monoclinic Ni$_{3}$Cu$_{2}$Al$_{5}$ (C2/m, No. 12)
functional: WC
remark: doubtful: it includes the strain energy of another functional's geometry
energy of mixing ΔE$_{mix}$ (reference states: AlCu and AlNi, both in space group C2/m): -20.45 meV/atom